DFT results

| crystal | space group | functional | result |
|---|---|---|---|
| NaGaTe2 | I4/mcm | the study of doping limits (r2SCAN, against HSE06's band edges) | depth of the n-type pinning level below the bottom of the conduction band 0.079 eV; VBM-referenced Fermi energy at the hole-doping limit -0.14 eV |
| ordered CdTe0.8S0.2 | R3m | the study of doping limits (r2SCAN+rVV10, against HSE06's band edges) | depth of the n-type pinning level below the bottom of the conduction band -0.58 eV; VBM-referenced Fermi energy at the hole-doping limit -0.24 eV |
| ferroelectric lithium niobate | - | the study of doping limits (r2SCAN, against HSE06's band edges) | depth of the n-type pinning level below the bottom of the conduction band 0.47 eV; VBM-referenced Fermi energy at the hole-doping limit 2.11 eV; lower of the n-type and p-type doping limits 0.47 eV |
| CuAl3P2Se2 | P-4m2 | the study of doping limits (r2SCAN, against HSE06's band edges) | depth of the n-type pinning level below the bottom of the conduction band 0.783 eV; VBM-referenced Fermi energy at the hole-doping limit 0.22 eV |
| ordered Mg0.5Hg0.5Se | Pmn2_1 | the study of doping limits (r2SCAN+rVV10, against HSE06's band edges) | depth of the n-type pinning level below the bottom of the conduction band -0.33 eV |
| K2NaGaP2 | Ibam | the study of doping limits (r2SCAN+rVV10, against HSE06's band edges) | depth of the n-type pinning level below the bottom of the conduction band 0.36 eV; VBM-referenced Fermi energy at the hole-doping limit 0.07 eV; lower of the n-type and p-type doping limits 0.07 eV |
| CsCuPdSe5 | P21/m | the study of doping limits (r2SCAN+rVV10, against HSE06's band edges) | depth of the n-type pinning level below the bottom of the conduction band 0.56 eV; VBM-referenced Fermi energy at the hole-doping limit 0.28 eV |
| CuIn2PSe2 | I-4m2 | the study of doping limits (r2SCAN, against HSE06's band edges) | depth of the n-type pinning level below the bottom of the conduction band -0.23 eV; VBM-referenced Fermi energy at the hole-doping limit 0.38 eV; lower of the n-type and p-type doping limits -0.23 eV |
| ordered CdSnSb1.5P0.5 | C2 | the study of doping limits (r2SCAN+rVV10, against HSE06's band edges) | depth of the n-type pinning level below the bottom of the conduction band -0.36 eV; VBM-referenced Fermi energy at the hole-doping limit -0.14 eV |
| HfSeS | P3m1 | the study of doping limits (r2SCAN+rVV10, against HSE06's band edges) | depth of the n-type pinning level below the bottom of the conduction band -0.92 eV |
| InSiTe3 | P-31m | the study of doping limits (r2SCAN+rVV10, against HSE06's band edges) | depth of the n-type pinning level below the bottom of the conduction band -0.42 eV; VBM-referenced Fermi energy at the hole-doping limit -0.06 eV; lower of the n-type and p-type doping limits -0.42 eV |
| ordered In0.875Al0.125P | F-43m | the study of doping limits (r2SCAN, against HSE06's band edges) | depth of the n-type pinning level below the bottom of the conduction band -0.63 eV; VBM-referenced Fermi energy at the hole-doping limit -0.19 eV |
| BaTiN2 | P4/nmm | the study of doping limits (r2SCAN, against HSE06's band edges) | depth of the n-type pinning level below the bottom of the conduction band -1.03 eV; VBM-referenced Fermi energy at the hole-doping limit 0.40 eV |
| Tb3NS3 | Pnma | the study of doping limits (r2SCAN, against HSE06's band edges) | depth of the n-type pinning level below the bottom of the conduction band -0.817 eV; VBM-referenced Fermi energy at the hole-doping limit 1.12 eV |
| CuHg2AlTe4 | Pmn2_1 | the study of doping limits (r2SCAN+rVV10, against HSE06's band edges) | depth of the n-type pinning level below the bottom of the conduction band 0.42 eV; VBM-referenced Fermi energy at the hole-doping limit 0.03 eV |
| SrBeS2 | I-42d | the study of doping limits (r2SCAN, against HSE06's band edges) | depth of the n-type pinning level below the bottom of the conduction band 1.78 eV; VBM-referenced Fermi energy at the hole-doping limit -0.28 eV; higher of the two doping limits, each measured into the gap from its band edge 1.78 eV |
| MgCN2 (magnesium cyanamide) | R-3m | the study of doping limits (r2SCAN, against HSE06's band edges) | depth of the n-type pinning level below the bottom of the conduction band 0.84 eV; VBM-referenced Fermi energy at the hole-doping limit 1.18 eV |
| gamma-Ge3N4 | Fd-3m | the study of doping limits (r2SCAN, against HSE06's band edges) | depth of the n-type pinning level below the bottom of the conduction band -0.30 eV; VBM-referenced Fermi energy at the hole-doping limit 0.52 eV |
| HgIn2Se4 | I-4 | the study of doping limits (r2SCAN+rVV10, against HSE06's band edges) | depth of the n-type pinning level below the bottom of the conduction band -0.41 eV; VBM-referenced Fermi energy at the hole-doping limit 0.73 eV |
| CsSbSe2 | P2_1/c | the study of doping limits (r2SCAN+rVV10, against HSE06's band edges) | depth of the n-type pinning level below the bottom of the conduction band 0.30 eV |
| MgAs2 | I4_122 | the study of doping limits (r2SCAN, against HSE06's band edges) | depth of the n-type pinning level below the bottom of the conduction band -0.28 eV; VBM-referenced Fermi energy at the hole-doping limit 0.13 eV; higher of the two doping limits, each measured into the gap from its band edge 0.13 eV |
| Y2O2(O2) | C2/m | the study of doping limits (r2SCAN, against HSE06's band edges) | depth of the n-type pinning level below the bottom of the conduction band 3.02 eV; VBM-referenced Fermi energy at the hole-doping limit 0.14 eV |
| stannite copper cadmium germanium selenide | I-42m | the study of doping limits (r2SCAN+rVV10, against HSE06's band edges) | depth of the n-type pinning level below the bottom of the conduction band 0.22 eV; VBM-referenced Fermi energy at the hole-doping limit 0.07 eV; lower of the n-type and p-type doping limits 0.07 eV |
| ordered Ba0.5Ca0.5TiO3 | Amm2 | the study of doping limits (r2SCAN, against HSE06's band edges) | depth of the n-type pinning level below the bottom of the conduction band -0.72 eV; VBM-referenced Fermi energy at the hole-doping limit 0.83 eV; lower of the n-type and p-type doping limits -0.72 eV |
| ordered CdSnAs0.5P1.5 | C2 | the study of doping limits (r2SCAN, against HSE06's band edges) | depth of the n-type pinning level below the bottom of the conduction band -0.49 eV; VBM-referenced Fermi energy at the hole-doping limit 0.11 eV; lower of the n-type and p-type doping limits -0.49 eV |
| Tl2Te3O7 | P-1 | the study of doping limits (r2SCAN, against HSE06's band edges) | depth of the n-type pinning level below the bottom of the conduction band 1.12 eV |
| LiCuIn2Te4 | I-4 | the study of doping limits (r2SCAN, against HSE06's band edges) | depth of the n-type pinning level below the bottom of the conduction band 0.39 eV; VBM-referenced Fermi energy at the hole-doping limit 0.12 eV; lower of the n-type and p-type doping limits 0.12 eV |
| AcSb | Fm-3m | the study of doping limits (r2SCAN, against HSE06's band edges) | depth of the n-type pinning level below the bottom of the conduction band -2.14 eV; VBM-referenced Fermi energy at the hole-doping limit -0.82 eV |
| BaZnGeSe4 | Ama2 | the study of doping limits (r2SCAN+rVV10, against HSE06's band edges) | depth of the n-type pinning level below the bottom of the conduction band 0.248 eV; VBM-referenced Fermi energy at the hole-doping limit 0.58 eV |
| Rb2Se3 | Cmc2_1 | the study of doping limits (r2SCAN+rVV10, against HSE06's band edges) | depth of the n-type pinning level below the bottom of the conduction band -0.31 eV; VBM-referenced Fermi energy at the hole-doping limit -0.54 eV |
| Bi2SnSe4 | R-3m | the study of doping limits (r2SCAN+rVV10, against HSE06's band edges) | depth of the n-type pinning level below the bottom of the conduction band 0.10 eV; VBM-referenced Fermi energy at the hole-doping limit 0.37 eV |
| Zn3MoN4 | Pmn2_1 | the study of doping limits (r2SCAN, against HSE06's band edges) | depth of the n-type pinning level below the bottom of the conduction band 0.04 eV; VBM-referenced Fermi energy at the hole-doping limit 0.96 eV; lower of the n-type and p-type doping limits 0.04 eV |